Calculated properties

According to r²SCAN, a neutral Pd-on-Cu antisite (5-fold site) in La2PdCu3Ge4 in P-4m2 (30-atom cell) has an electronic density of states near the Fermi level (within about 0.4 eV) of 0.418 states/eV per atom.